Simulation summary

compound	symmetry	method	result
potassium yttrium titanium selenide (K3Y3TiSe8)	R-3m, no. 166	r2SCAN+rVV10	conduction-band density-of-states effective mass 2.7 m₀; effective density of states for electrons at T = 300 K 1.1e+20 per cm³; E_CB2 − E_CB1 0.04 eV; effective hole mass 0.67 m₀; hole DOS effective mass 1.6 m₀; effective valence band density of states (300 K) 4.9e+19 per cm³
brannerite-type thorium titanate	-	DFT-r2SCAN	conduction-band density-of-states effective mass 3.9 m₀; effective density of states for electrons at T = 300 K 1.9e+20 per cm³; E_CB2 − E_CB1 0.27 eV; effective hole mass 1.5 m₀; hole DOS effective mass 4.3 m₀; effective valence band density of states (300 K) 2.2e+20 per cm³
magnesium ruthenium niobium oxide (MgRuNbO6)	P4_2nm, no. 102	DFT-r2SCAN	conduction-band density-of-states effective mass 3.5 m₀; effective density of states for electrons at T = 300 K 1.7e+20 per cm³; energy separation to the next conduction band of the same spin 0.00 eV; effective hole mass 3.4 m₀; hole DOS effective mass 7.6 m₀; effective valence band density of states (300 K) 5.2e+20 per cm³
C4H8B8N2	C2/c	r2SCAN+rVV10	conduction-band density-of-states effective mass 9.1 m₀; effective density of states for electrons at T = 300 K 6.9e+20 per cm³; E_CB2 − E_CB1 0.00 eV; effective hole mass 2.2 m₀; hole DOS effective mass 2.8 m₀; effective valence band density of states (300 K) 1.2e+20 per cm³
CuCrS2	P3m1	DFT-r2SCAN	conduction-band density-of-states effective mass 4.1 m₀; effective density of states for electrons at T = 300 K 2.1e+20 per cm³; energy separation to the next conduction band of the same spin 0.70 eV; effective hole mass 1.5 m₀; hole DOS effective mass 4.9 m₀; effective valence band density of states (300 K) 2.7e+20 per cm³
CaC2O4N4H6	P21/c	r2SCAN+rVV10	conduction-band density-of-states effective mass 1.3 m₀; effective density of states for electrons at T = 300 K 3.5e+19 per cm³; E_CB2 − E_CB1 0.19 eV; effective hole mass 5.0 m₀; hole DOS effective mass 4.3 m₀; effective valence band density of states (300 K) 2.3e+20 per cm³
RbMg2PuCl8	P-1	r2SCAN+rVV10	conduction-band density-of-states effective mass 14 m₀; effective density of states for electrons at T = 300 K 1.4e+21 per cm³; energy separation to the next conduction band of the same spin 0.05 eV; energy separation to the opposite-spin conduction band minimum 1.62 eV; hole DOS effective mass 20 m₀; effective valence band density of states (300 K) 2.2e+21 per cm³
CuPSe4	C2/c, no. 15	r2SCAN+rVV10	conduction-band density-of-states effective mass 3.1 m₀; effective density of states for electrons at T = 300 K 1.4e+20 per cm³; E_CB2 − E_CB1 0.01 eV; effective hole mass 1.9 m₀; hole DOS effective mass 3.7 m₀; effective valence band density of states (300 K) 1.8e+20 per cm³
Ga5P3Se2S	Pmm2	DFT-r2SCAN	conduction-band density-of-states effective mass 0.27 m₀; effective density of states for electrons at T = 300 K 3.5e+18 per cm³; E_CB2 − E_CB1 0.21 eV; effective hole mass 0.99 m₀; hole DOS effective mass 2.0 m₀; effective valence band density of states (300 K) 7.3e+19 per cm³
CrP4O12	C2/c, no. 15	r2SCAN+U	conduction-band density-of-states effective mass 8.8 m₀; effective density of states for electrons at T = 300 K 6.5e+20 per cm³; energy separation to the next conduction band of the same spin 0.00 eV; energy separation to the opposite-spin conduction band minimum 2.91 eV; effective hole mass 3.6 m₀; hole DOS effective mass 3.3 m₀
actinium scandium gallium oxide (Ac2ScGaO6)	Fm-3m, no. 225	DFT-r2SCAN	conduction-band density-of-states effective mass 0.76 m₀; effective density of states for electrons at T = 300 K 1.6e+19 per cm³; E_CB2 − E_CB1 0.00 eV; effective hole mass 1.2 m₀; hole DOS effective mass 9.0 m₀; effective valence band density of states (300 K) 6.8e+20 per cm³
sodium silver chromium bromide (NaAg2CrBr6)	R3, no. 146	r2SCAN+U+rVV10	conduction-band density-of-states effective mass 5.7 m₀; effective density of states for electrons at T = 300 K 3.4e+20 per cm³; energy separation to the next conduction band of the same spin 0.05 eV; energy separation to the opposite-spin conduction band minimum 1.51 eV; effective hole mass 3.9 m₀; hole DOS effective mass 9.7 m₀
cesium potassium manganese bromide (CsKMnBr4)	P2_1/m, no. 11	r2SCAN+U+rVV10	conduction-band density-of-states effective mass 0.45 m₀; effective density of states for electrons at T = 300 K 7.5e+18 per cm³; energy separation to the next conduction band of the same spin 0.19 eV; effective hole mass 1.5 m₀; hole DOS effective mass 4.7 m₀; effective valence band density of states (300 K) 2.6e+20 per cm³
LiEuAs2O7	P1	DFT-r2SCAN	conduction-band density-of-states effective mass 8.4 m₀; effective density of states for electrons at T = 300 K 6.1e+20 per cm³; energy separation to the next conduction band of the same spin 3.58 eV; energy separation to the opposite-spin conduction band minimum 3.32 eV; effective hole mass 6.4 m₀; hole DOS effective mass 4.7 m₀
C30H40FeN2S6	P-1	r2SCAN+rVV10	conduction-band density-of-states effective mass 13 m₀; effective density of states for electrons at T = 300 K 1.2e+21 per cm³; energy separation to the next conduction band of the same spin 1.40 eV; energy separation to the opposite-spin conduction band minimum 0.03 eV; effective hole mass 22 m₀; hole DOS effective mass 7.0 m₀
C12H17ClN4O	P-1, no. 2	r2SCAN+rVV10	conduction-band density-of-states effective mass 14 m₀; effective density of states for electrons at T = 300 K 1.3e+21 per cm³; E_CB2 − E_CB1 0.02 eV; effective hole mass 4.6 m₀; hole DOS effective mass 5.4 m₀; effective valence band density of states (300 K) 3.1e+20 per cm³
mercury cadmium sulfide (HgCdS2)	Pna2_1, no. 33	r2SCAN+rVV10	conduction-band density-of-states effective mass 0.091 m₀; effective density of states for electrons at T = 300 K 6.9e+17 per cm³; E_CB2 − E_CB1 1.49 eV; effective hole mass 1.0 m₀; hole DOS effective mass 1.6 m₀; effective valence band density of states (300 K) 4.9e+19 per cm³
iridium tin sulfide (IrSn3S)	C2/c, no. 15	DFT-r2SCAN	conduction-band density-of-states effective mass 0.39 m₀; effective density of states for electrons at T = 300 K 6.1e+18 per cm³; E_CB2 − E_CB1 0.28 eV; effective hole mass 0.095 m₀; hole DOS effective mass 0.096 m₀; effective valence band density of states (300 K) 7.5e+17 per cm³
C24H32N2O4	P-1, no. 2	r2SCAN+rVV10	conduction-band density-of-states effective mass 11 m₀; effective density of states for electrons at T = 300 K 9.1e+20 per cm³; E_CB2 − E_CB1 0.03 eV; effective hole mass 7.1 m₀; hole DOS effective mass 7.8 m₀; effective valence band density of states (300 K) 5.5e+20 per cm³
CuPCl	R-3m	r2SCAN+rVV10	conduction-band density-of-states effective mass 2.5 m₀; effective density of states for electrons at T = 300 K 1e+20 per cm³; E_CB2 − E_CB1 1.43 eV; effective hole mass 1.4 m₀; hole DOS effective mass 4.6 m₀; effective valence band density of states (300 K) 2.5e+20 per cm³
Cs2LaNpSe4	P-3m1	r2SCAN+rVV10	conduction-band density-of-states effective mass 0.73 m₀; effective density of states for electrons at T = 300 K 1.6e+19 per cm³; energy separation to the next conduction band of the same spin 0.23 eV; energy separation to the opposite-spin conduction band minimum 0.15 eV; effective hole mass 0.86 m₀; hole DOS effective mass 1.3 m₀
Ba3GeP4	Pnma, no. 62	r2SCAN+rVV10	conduction-band density-of-states effective mass 1.7 m₀; effective density of states for electrons at T = 300 K 5.7e+19 per cm³; E_CB2 − E_CB1 0.00 eV; effective hole mass 0.72 m₀; hole DOS effective mass 1.2 m₀; effective valence band density of states (300 K) 3.3e+19 per cm³
CaP6N12H4	Cmce	DFT-r2SCAN	conduction-band density-of-states effective mass 0.77 m₀; effective density of states for electrons at T = 300 K 1.7e+19 per cm³; E_CB2 − E_CB1 0.00 eV; effective hole mass 2.3 m₀; hole DOS effective mass 2.6 m₀; effective valence band density of states (300 K) 1.1e+20 per cm³
barium calcium tungstate (Ba2CaWO6)	I4/m, no. 87	DFT-r2SCAN	conduction-band density-of-states effective mass 1.8 m₀; effective density of states for electrons at T = 300 K 6.2e+19 per cm³; E_CB2 − E_CB1 0.87 eV; effective hole mass 3.1 m₀; hole DOS effective mass 9.8 m₀; effective valence band density of states (300 K) 7.7e+20 per cm³
Bi6MgO8(SO4)2	C2, no. 5	DFT-r2SCAN	conduction-band density-of-states effective mass 0.80 m₀; effective density of states for electrons at T = 300 K 1.8e+19 per cm³; E_CB2 − E_CB1 0.55 eV; effective hole mass 6.0 m₀; hole DOS effective mass 8.5 m₀; effective valence band density of states (300 K) 6.2e+20 per cm³
LiTl3Zr2S6	C2/m	DFT-r2SCAN	conduction-band density-of-states effective mass 3.6 m₀; effective density of states for electrons at T = 300 K 1.7e+20 per cm³; E_CB2 − E_CB1 0.04 eV; effective hole mass 0.34 m₀; hole DOS effective mass 0.43 m₀; effective valence band density of states (300 K) 7e+18 per cm³
K3LiNp2Te6	C2/m	r2SCAN+rVV10	conduction-band density-of-states effective mass 17 m₀; effective density of states for electrons at T = 300 K 1.8e+21 per cm³; energy separation to the next conduction band of the same spin 0.05 eV; effective hole mass 8.0 m₀; hole DOS effective mass 5.9 m₀; effective valence band density of states (300 K) 3.6e+20 per cm³
C12H11NO3	Pc	r2SCAN+rVV10	conduction-band density-of-states effective mass 5.4 m₀; effective density of states for electrons at T = 300 K 3.2e+20 per cm³; E_CB2 − E_CB1 0.00 eV; effective hole mass 4.7 m₀; hole DOS effective mass 8.0 m₀; effective valence band density of states (300 K) 5.7e+20 per cm³
actinium bismuth oxide (AcBiO4)	I4_1/a, no. 88	DFT-r2SCAN	conduction-band density-of-states effective mass 0.40 m₀; effective density of states for electrons at T = 300 K 6.3e+18 per cm³; E_CB2 − E_CB1 1.32 eV; effective hole mass 7.0 m₀; hole DOS effective mass 15 m₀; effective valence band density of states (300 K) 1.4e+21 per cm³
Cs2PbGeO4	Pmmn, no. 59	DFT-r2SCAN	conduction-band density-of-states effective mass 2.8 m₀; effective density of states for electrons at T = 300 K 1.2e+20 per cm³; E_CB2 − E_CB1 0.00 eV; effective hole mass 1.2 m₀; hole DOS effective mass 8.6 m₀; effective valence band density of states (300 K) 6.3e+20 per cm³
C5H8NO3PS	P2_1/c, no. 14	r2SCAN+rVV10	conduction-band density-of-states effective mass 11 m₀; effective density of states for electrons at T = 300 K 9.3e+20 per cm³; E_CB2 − E_CB1 0.00 eV; effective hole mass 6.8 m₀; hole DOS effective mass 6.9 m₀; effective valence band density of states (300 K) 4.6e+20 per cm³
LaInGeSe4	P2_1, no. 4	r2SCAN+rVV10	conduction-band density-of-states effective mass 0.60 m₀; effective density of states for electrons at T = 300 K 1.2e+19 per cm³; E_CB2 − E_CB1 0.51 eV; effective hole mass 0.79 m₀; hole DOS effective mass 2.1 m₀; effective valence band density of states (300 K) 7.6e+19 per cm³